Computed values

Al (Fm3̄m, No. 225), V solute–vacancy exchange jump into a neighboring Al site, 2.83 Å hop along (0, 0.5, 0.5) in fractional coordinates by RPBE + a wind-force scattering model (remark: the same calculation in r2SCAN missed its lab check; not relaxed in its magnetic state) -> electron-wind coefficient K = Z*_wind ρ for current along the jump (negative for a push along the electron flow) -959 μΩ cm
ZrSi₂ (Cmcm, No. 63), exchange of a host Zr atom with a neighboring Zr vacancy, 3.67 Å hop along (0, 0, -1) in fractional coordinates by PBEsol + a wind-force scattering model (remark: the same calculation in r2SCAN missed its lab check; its sign is often wrong in transition metals) -> electron-wind coefficient K = Z*_wind ρ for current along the jump (negative for a push along the electron flow) -296 μΩ cm
Au (Fm-3m), jump of one solute Ga atom into a neighboring Au vacancy, 2.92 Å jump with fractional vector 0, 0.5, 0.5 by RPBE + a wind-force scattering model (remark: the same calculation in r2SCAN missed its lab check) -> electron-wind coefficient K = Z*_wind ρ for current along the jump (negative for a push along the electron flow) -230 μΩ cm
W (Im3̄m, No. 229), Al solute–vacancy exchange jump into a neighboring W site, 2.74 Å hop along (0.5, 0.5, 0.5) in fractional coordinates by RPBE + a wind-force scattering model (remark: the same calculation in r2SCAN missed its lab check; the calculated sign isn't robust; its sign is often wrong in transition metals) -> electron-wind coefficient K = Z*_wind ρ for current along the jump (negative for a push along the electron flow) 28 μΩ cm
Mo (Im3̄m, No. 229), Sn solute–vacancy exchange jump into a neighboring Mo site, 2.73 Å hop along (0.5, 0.5, 0.5) in fractional coordinates by RPBE + a wind-force scattering model (remark: the same calculation in r2SCAN missed its lab check; its sign is often wrong in transition metals) -> electron-wind coefficient K = Z*_wind ρ for current along the jump (negative for a push along the electron flow) 59 μΩ cm
Al₃Zr (Pm3̄m, No. 221), exchange of a host Al atom with a neighboring Al vacancy, 2.89 Å hop along (0.5, 0.5, 0) in fractional coordinates by RPBE + a wind-force scattering model (remark: the same calculation in r2SCAN missed its lab check; its sign is often wrong in transition metals) -> electron-wind coefficient K = Z*_wind ρ for current along the jump (negative for a push along the electron flow) -44 μΩ cm
RhSi (P2₁3, No. 198), exchange of a host Si atom with a neighboring Si vacancy, 2.9 Å hop along (0.18, 0.32, 0.5) in fractional coordinates by r2SCAN + a wind-force scattering model (remark: this method missed its lab check; the scattering model may not suit this case; may be far off, as the crystal has few carriers; its sign is often wrong in transition metals) -> electron-wind coefficient K = Z*_wind ρ for current along the jump (negative for a push along the electron flow) 69 μΩ cm
Nb (Im3̄m, No. 229), Sb solute–vacancy exchange jump into a neighboring Nb site, 2.86 Å hop along (0.5, 0.5, 0.5) in fractional coordinates by r2SCAN + a wind-force scattering model (remark: this method missed its lab check; its sign is often wrong in transition metals) -> electron-wind coefficient K = Z*_wind ρ for current along the jump (negative for a push along the electron flow) 91 μΩ cm